First-principles data

amorphous indium zinc oxide with an atomic In:Zn ratio of 1:5, Zn atom (bonded to 4 O; 2.23 Å from the defect) at interstitial H (charge +1; as a hydroxyl; nearest metals Zn at 2.2 Å, Zn at 2.3 Å, Zn at 2.5 Å, Zn at 2.8 Å and Zn at 2.9 Å) by r²SCAN (remark: not checked against measurements; a learned potential made the glass; without the cell's charged background, about 0.2 eV higher per unit of positive charge; with the core hole its sign may differ) → initial-state Zn 1s core-level binding energy shift relative to the Zn average in the defect-free film -0.23 eV, initial-state Zn 1s core-level binding energy shift relative to the same atom in the defect-free structure 0.02 eV
amorphous Ga-Zn oxide (Ga:Zn = 1:5), Zn atom (bonded to 4 O; 3.18 Å from the defect) at interstitial H (charge -1; as H on metal; nearest metals Zn at 1.6 Å, Zn at 1.7 Å, Zn at 2.8 Å, Zn at 3.1 Å and Zn at 3.2 Å) by r²SCAN (remark: not checked against measurements; a learned potential made the glass; usually not the lowest form at this charge; includes a lasting rearrangement of the glass; without the cell's charged background, about 0.2 eV higher per unit of positive charge; with the core hole its sign may differ) → initial-state Zn 1s core-level binding energy shift relative to the Zn average in the defect-free film -0.18 eV, initial-state Zn 1s core-level binding energy shift relative to the same atom in the defect-free structure -0.09 eV
amorphous multicomponent oxide with In, Ga and Zn cations in a mole ratio of 1:3:6, Zn atom (bonded to 4 O; 3.68 Å from the defect) at an O vacancy with one H 3.6 Å away (charge -1; as H on metal; the missing O was bonded to 4 Zn; the metals nearest to the vacant site are Zn at 1.6 Å, In at 1.6 Å, Zn at 1.9 Å, Zn at 3.3 Å and Zn at 3.5 Å) by r²SCAN (remark: not checked against measurements; a learned potential made the glass; metals trap two of the electrons, and in HSE06 such forms are almost never as stable as charge +1; without the cell's charged background, about 0.2 eV higher per unit of positive charge; with the core hole its sign may differ) → initial-state Zn 1s core-level binding energy shift relative to the Zn average in the defect-free film -0.20 eV, initial-state Zn 1s core-level binding energy shift relative to the same atom in the defect-free structure 0.20 eV